Computed values

| formula | symmetry | system | method | effective mass of electrons [m0] |
|---|---|---|---|---|
| ordered InI0.5Br0.5 | Amm2 | periodic 1/1 multilayer | LDA | 0.22 |